Computed values

At the PBEsol level, a sheet of GeBi2S2Te2 (+1% biaxial strain in its plane) shows a mean NN distance of 2.857 angstrom, a z_max − z_min of the atomic positions of 10.32 angstrom, a shortest Ge nearest-neighbour distance of 2.789 angstrom and a maximum distance from Ge to its first-shell neighbors of 2.789 angstrom.
At the PBEsol level, NaAuRe2O8 (I-4) (on the lattice of CuAuRe2O8) shows a mean NN distance of 1.835 angstrom and an average distance from the Na site to its 4 nearest neighbors of 2.305 angstrom.
At the PBE level, TaBiV2O10 (Pm) (on the lattice of TaNbV2O10) shows a mean NN distance of 1.814 angstrom and an average distance from the Bi site to its 6 nearest neighbors of 2.088 angstrom.
At the r2SCAN level, intermetallic WMo5 (C2/m, No. 12) (+3% biaxial strain in the (100) plane, other dimensions held) shows a mean NN distance of 2.742 angstrom, a shortest W nearest-neighbour distance of 2.746 angstrom and a maximum distance from W to its first-shell neighbors of 2.815 angstrom.
According to PBEsol, BiScAl2O6 (R3) (on the lattice of BiFeAl2O6) has a mean NN distance of 1.945 angstrom and an average distance from the Sc site to its 6 nearest neighbors of 2.139 angstrom.
According to PBE, a sheet of PtS2 has a mean NN distance of 2.403 angstrom, a z_max − z_min of the atomic positions of 2.463 angstrom, an a of 3.574 angstrom and an average distance from the Pt site to its 6 nearest neighbors of 2.403 angstrom.
At the PBE level, PbGeSi14 (P-42m) (+1.6% uniaxial strain along [001], other dimensions held) shows a mean NN distance of 2.413 angstrom, a shortest Si nearest-neighbour distance of 2.390 angstrom and a maximum distance from Si to its first-shell neighbors of 2.610 angstrom.
According to PBEsol, intermetallic MnPtGa (F-43m, No. 216) (on the lattice of MnPtSb) has a mean NN distance of 2.659 angstrom and an average distance from the Ga site to its 4 nearest neighbors of 2.659 angstrom.
According to PBEsol, intermetallic MoPt2 (Immm, No. 71) (+4.5% shear strain between [001] and [010]) has a mean NN distance of 2.703 angstrom, a shortest Mo nearest-neighbour distance of 2.708 angstrom and a maximum distance from Mo to its first-shell neighbors of 2.796 angstrom.
According to PBE, monoclinic KCrF3 (-2.4% biaxial strain in the (001) plane, other dimensions held) has a mean NN distance of 2.136 angstrom, a shortest F nearest-neighbour distance of 1.985 angstrom and a maximum distance from F to its first-shell neighbors of 2.001 angstrom.
At the rev-vdW-DF2 level, ZrSnPtSe6 (zirconium tin platinum selenide) (R3, No. 146) (+1.6% biaxial strain in the (0001) plane, other dimensions held) shows a mean NN distance of 2.594 angstrom, a shortest Sn nearest-neighbour distance of 2.740 angstrom and a maximum distance from Sn to its first-shell neighbors of 2.771 angstrom.
According to PBEsol, CsKSnF6 (cesium potassium tin fluoride) (P3m1, No. 156) (on the lattice of CsRbSnF6) has a mean NN distance of 2.203 angstrom and an average distance from the K site to its 12 nearest neighbors of 3.128 angstrom.